{"compound": "double perovskite NaCs2SbCl6", "method": "r²SCAN", "m*_DOS,e [m₀]": 1.629, "electron effective mass in the lightest direction [m₀]": 0.641, "heaviest principal electron mass [m₀]": 0.641, "energy separation to the next conduction band at the CBM [eV]": 0.97, "valence-band DOS effective mass [m₀]": 8.812, "smallest principal effective mass of holes [m₀]": 2.694}
{"compound": "InSb2S4I", "space_group": "C2/m", "method": "r2SCAN+rVV10", "m*_DOS,e [m₀]": 1.10, "electron effective mass in the lightest direction [m₀]": 0.17, "heaviest principal electron mass [m₀]": 5.15, "energy separation to the next conduction band at the CBM [eV]": 0.45, "valence-band DOS effective mass [m₀]": 2.88, "smallest principal effective mass of holes [m₀]": 1.16}
{"compound": "Ba2Tl2O5", "space_group": "Pnma", "method": "r²SCAN", "m*_DOS,e [m₀]": 1.79, "electron effective mass in the lightest direction [m₀]": 0.78, "heaviest principal electron mass [m₀]": 1.35, "energy separation to the next conduction band at the CBM [eV]": 0.72, "valence-band DOS effective mass [m₀]": 0.65, "smallest principal effective mass of holes [m₀]": 0.53}
{"compound": "NbBiBa2O6", "space_group": "Fm-3m", "method": "r²SCAN", "m*_DOS,e [m₀]": 6.08, "electron effective mass in the lightest direction [m₀]": 2.37, "heaviest principal electron mass [m₀]": 2.37, "energy separation to the next conduction band at the CBM [eV]": 0.17, "valence-band DOS effective mass [m₀]": 0.95, "smallest principal effective mass of holes [m₀]": 0.37}
{"compound": "In6Te2Se7", "space_group": "Cm", "method": "r2SCAN+rVV10", "m*_DOS,e [m₀]": 0.122, "electron effective mass in the lightest direction [m₀]": 0.124, "heaviest principal electron mass [m₀]": 0.136, "energy separation to the next conduction band at the CBM [eV]": 1.32, "valence-band DOS effective mass [m₀]": 5.73, "smallest principal effective mass of holes [m₀]": 0.969}
{"compound": "ThZn2BaO5", "space_group": "P4/mmm", "method": "r²SCAN", "m*_DOS,e [m₀]": 0.34, "electron effective mass in the lightest direction [m₀]": 0.30, "heaviest principal electron mass [m₀]": 0.45, "energy separation to the next conduction band at the CBM [eV]": 1.50, "valence-band DOS effective mass [m₀]": 2.56, "smallest principal effective mass of holes [m₀]": 0.75}
{"compound": "NaCl-type cadmium(II) sulfide", "method": "r²SCAN", "m*_DOS,e [m₀]": 0.51, "electron effective mass in the lightest direction [m₀]": 0.235, "heaviest principal electron mass [m₀]": 0.235, "energy separation to the next conduction band at the CBM [eV]": 5.00, "valence-band DOS effective mass [m₀]": 10.348, "smallest principal effective mass of holes [m₀]": 0.517, "measured": "CdS (P63mc): electron mass 0.2 m_e (at Γ), hole mass 0.8 m_e (density-of-states)"}
{"compound": "MgSnN2", "space_group": "Pna21", "method": "r²SCAN", "m*_DOS,e [m₀]": 0.19, "electron effective mass in the lightest direction [m₀]": 0.18, "heaviest principal electron mass [m₀]": 0.20, "energy separation to the next conduction band at the CBM [eV]": 2.56, "valence-band DOS effective mass [m₀]": 1.64, "smallest principal effective mass of holes [m₀]": 0.50}
{"compound": "SnNiScLi", "space_group": "F-43m", "method": "r2SCAN+rVV10", "m*_DOS,e [m₀]": 5.31, "electron effective mass in the lightest direction [m₀]": 1.00, "heaviest principal electron mass [m₀]": 1.00, "energy separation to the next conduction band at the CBM [eV]": 1.55, "valence-band DOS effective mass [m₀]": 2.25, "smallest principal effective mass of holes [m₀]": 0.41}
{"compound": "vacancy-ordered double perovskite potassium hexachlorohafnate(IV)", "method": "r2SCAN+rVV10", "m*_DOS,e [m₀]": 6.03, "electron effective mass in the lightest direction [m₀]": 1.88, "heaviest principal electron mass [m₀]": 1.88, "energy separation to the next conduction band at the CBM [eV]": 0.00, "valence-band DOS effective mass [m₀]": 7.41, "smallest principal effective mass of holes [m₀]": 1.83}
{"compound": "InSb2Se4Br", "space_group": "C2/m", "method": "r2SCAN+rVV10", "m*_DOS,e [m₀]": 0.53, "electron effective mass in the lightest direction [m₀]": 0.17, "heaviest principal electron mass [m₀]": 0.71, "energy separation to the next conduction band at the CBM [eV]": 0.42, "valence-band DOS effective mass [m₀]": 1.25, "smallest principal effective mass of holes [m₀]": 0.56}
{"compound": "Ge7Si5", "space_group": "P31m", "method": "r2SCAN+rVV10", "m*_DOS,e [m₀]": 0.41, "electron effective mass in the lightest direction [m₀]": 0.23, "heaviest principal electron mass [m₀]": 0.29, "energy separation to the next conduction band at the CBM [eV]": 0.32, "valence-band DOS effective mass [m₀]": 0.56, "smallest principal effective mass of holes [m₀]": 0.30}